First-principles data

crystal; system; method; remark; result
HCOO adsorbed on Rh(111) precovered with 6.0 CO per nm²; 1.01 nm² cell; rev-vdW-DF2; -; "Bader charge on the adsorbate (net) -0.44 e; ΔWF on adsorption -0.38 eV; highest harmonic vibrational frequency of the adsorbate 2977 cm⁻¹"
BCl₂ on B-precovered Mo(110) (23.2 B/nm²); periodic surface cell of 1.12 square nanometres; rev-vdW-DF2; -; "Bader charge on the adsorbate (net) 0.01 e; ΔWF on adsorption 0.00 eV; highest harmonic vibrational frequency of the adsorbate 856 cm⁻¹"
SiN adsorbed on Al/Rh-terminated RhAl(110); -; rev-vdW-DF2; -; "Bader charge on the adsorbate (net) -0.97 e; work function change upon adsorption at one adsorbate per 1.01 nm² -0.10 eV; highest harmonic vibrational frequency of the adsorbate 738 cm⁻¹"
CH3N(CH2)CH2C(CH3)(O)O adsorbed on Cu(111); -; rev-vdW-DF2; -; "Bader charge on the adsorbate (net) -0.92 e; work function change upon adsorption at one adsorbate per 0.9 nm² -1.25 eV; highest harmonic vibrational frequency of the adsorbate 3105 cm⁻¹"
Ti(HCl)(NH2)Cl3 adsorbed on N/Ti-terminated TiN(100); -; rev-vdW-DF2; -; "Bader charge on the adsorbate (net) -0.82 e; work function change upon adsorption at one adsorbate per 1.07 nm² 0.56 eV; highest harmonic vibrational frequency of the adsorbate 3447 cm⁻¹"
octafluorocyclobutane adsorbed on amorphous Al2O3 with 7.2 OH per nm²; intact molecule, surface coverage 0.90 nm^-2; r2SCAN+rVV10; "one small patch, and a learned potential made the glass; the surface is metastable, as it has a lower form; a bond of the surface opens"; "Bader charge on the adsorbate (net, positive for electron loss) -0.05 e; vacuum-level change caused by the adsorbate 0.04 eV"
EtCOOH adsorbed on bare θ-TaN(0001), ending in Ta; intact molecule, surface coverage 1.12 nm^-2; r2SCAN+rVV10; "the surface is metastable, as it has a lower form; at best metastable, as a reacted form is lower in r2SCAN+rVV10"; "Bader charge on the adsorbate (net, positive for electron loss) -1.20 e; adsorbate-induced work-function shift, Δφ -1.24 eV"
OH adsorbed at the Si-terminated (011) face of MnP-structured RhSi, with axes b < a < c; -; rev-vdW-DF2; -; "Bader charge on the adsorbate (net) -0.80 e; work function change upon adsorption at one adsorbate per 1.58 nm² 0.04 eV; highest harmonic vibrational frequency of the adsorbate 3691 cm⁻¹"
CCHC* on CO-precovered Ru(0001), 3.9 CO nm⁻²; periodic surface cell of 1.02 square nanometres; rev-vdW-DF2; -; "Bader charge on the adsorbate (net) -0.88 e; ΔWF on adsorption -0.04 eV; highest harmonic vibrational frequency of the adsorbate 3038 cm⁻¹"
SiMeCl3 adsorbed on α-cristobalite SiO2(101) with 2.4 OSiMe3 and 2.4 OH per nm²; intact molecule, surface coverage 0.61 nm^-2; r2SCAN+rVV10; one of several forms of this termination; "Bader charge on the adsorbate (net, positive for electron loss) 0.00 e; vacuum-level change caused by the adsorbate 0.26 eV"
MoF on (110)-oriented tetragonal MoSi₂ with a mixed Mo/Si terminating layer; -; rev-vdW-DF2; -; "Bader charge on the adsorbate (net) -0.06 e; work function change upon adsorption at one adsorbate per 1.25 nm² 0.58 eV; highest harmonic vibrational frequency of the adsorbate 608 cm⁻¹"
atomic S adsorbed on fluorinated monoclinic HfO2(-111), with 18.3 F per nm²; 0.76/nm² coverage; r2SCAN+rVV10; "the surface is metastable, as it has a lower form; a bond of the surface opens"; "Bader charge on the adsorbate (net, positive for electron loss) -0.02 e; vacuum-level change caused by the adsorbate -0.64 eV; absolute value of the Hirshfeld magnetic moment on the adsorbate 0.00 μ_B"
NO adsorbed on Si(111)-(1×1)-H with monolayer H termination of the top Si atoms; intact molecule, surface coverage 0.87 nm^-2; r2SCAN+rVV10; at best metastable, as a reacted form is lower in r2SCAN+rVV10; "Bader charge on the adsorbate (net, positive for electron loss) -0.02 e; vacuum-level change caused by the adsorbate -0.02 eV; absolute value of the Hirshfeld magnetic moment on the adsorbate 0.98 μ_B"
CH₂CHCH on the Si/Ti-terminated C54 TiSi₂(131) surface (a < b < c setting); -; rev-vdW-DF2; -; "Bader charge on the adsorbate (net) -1.27 e; work function change upon adsorption at one adsorbate per 1.11 nm² -0.12 eV; highest harmonic vibrational frequency of the adsorbate 3134 cm⁻¹"
HfI₄ adsorbate on the clean (110) surface of tungsten; intact molecule, surface coverage 0.88 nm^-2; r2SCAN+rVV10; partly dissociated, with a bond stretched by over 18%; "Bader charge on the adsorbate (net, positive for electron loss) -0.61 e; adsorbate-induced work-function shift, Δφ -0.99 eV"
atomic O adsorbed on Si0.5Ge0.5(100)-(2×1), with one H on each dimer atom; 0.82/nm² coverage; r2SCAN+rVV10; "one random arrangement of the alloy; a bond of the surface opens"; "Bader charge on the adsorbate (net, positive for electron loss) -1.70 e; vacuum-level change caused by the adsorbate 0.04 eV; absolute value of the Hirshfeld magnetic moment on the adsorbate 0.00 μ_B"
adsorbed CH3CO2H on the bare (111) facet of Cu₂O; intact molecule, surface coverage 0.81 nm^-2; r2SCAN+rVV10; -; "Bader charge on the adsorbate (net, positive for electron loss) 0.02 e; vacuum-level change caused by the adsorbate -0.67 eV"
Ta(CH2) adsorbed on Si-terminated TaSi2(10-12); -; rev-vdW-DF2; -; "Bader charge on the adsorbate (net) -0.08 e; work function change upon adsorption at one adsorbate per 1.53 nm² -0.28 eV; highest harmonic vibrational frequency of the adsorbate 2997 cm⁻¹"
CNH adsorbed on Al/Ni-terminated NiAl(110) precovered with 6.4 CN per nm²; 0.94 nm² cell; rev-vdW-DF2; the layer rearranges into a higher form than its reference, and a lower one may exist; "Bader charge on the adsorbate (net) -0.08 e; ΔWF on adsorption -0.26 eV; highest harmonic vibrational frequency of the adsorbate 3489 cm⁻¹"
CF adsorbed on Co(0001); -; rev-vdW-DF2; -; "Bader charge on the adsorbate (net) -0.50 e; work function change upon adsorption at one adsorbate per 0.85 nm² 0.13 eV; highest harmonic vibrational frequency of the adsorbate 1119 cm⁻¹"
SiH2 adsorbed on Si-terminated HfSi(210) (axes b < c < a); -; rev-vdW-DF2; -; "Bader charge on the adsorbate (net) -0.42 e; work function change upon adsorption at one adsorbate per 1.07 nm² 0.02 eV; highest harmonic vibrational frequency of the adsorbate 2090 cm⁻¹"
CH on Ir(111) in the presence of 5.8 nm⁻² of preadsorbed CH; periodic surface cell of 1.03 square nanometres; rev-vdW-DF2; -; "Bader charge on the adsorbate (net) -0.30 e; ΔWF on adsorption -0.18 eV; highest harmonic vibrational frequency of the adsorbate 3025 cm⁻¹"
BO on Co/Si-terminated CoSi(100); -; rev-vdW-DF2; -; "Bader charge on the adsorbate (net) -0.65 e; work function change upon adsorption at one adsorbate per 1.17 nm² 0.18 eV; highest harmonic vibrational frequency of the adsorbate 1420 cm⁻¹"
Ni(cyclo-CCHCHCHCH)(CH₂CHCH₂)(ads) on Ni(111); -; rev-vdW-DF2; -; "Bader charge on the adsorbate (net) -0.37 e; work function change upon adsorption at one adsorbate per 0.85 nm² -1.24 eV; highest harmonic vibrational frequency of the adsorbate 3114 cm⁻¹"
CH3C adsorbed on Ni/Si-terminated NiSi(111); -; rev-vdW-DF2; -; "Bader charge on the adsorbate (net) -1.60 e; work function change upon adsorption at one adsorbate per 1.16 nm² -0.22 eV; highest harmonic vibrational frequency of the adsorbate 2992 cm⁻¹"
adsorbed N₂O on a fluorinated monoclinic ZrO₂ (-111) surface carrying 18.0 F atoms per nm²; intact molecule, surface coverage 0.75 nm^-2; r2SCAN+rVV10; the surface is metastable, as it has a lower form; "Bader charge on the adsorbate (net, positive for electron loss) 0.03 e; vacuum-level change caused by the adsorbate -0.24 eV"
BCl₃ on clean α-MoO₃(010); intact molecule, surface coverage 0.77 nm^-2; r2SCAN+rVV10; -; "Bader charge on the adsorbate (net, positive for electron loss) 0.03 e; vacuum-level change caused by the adsorbate -0.03 eV"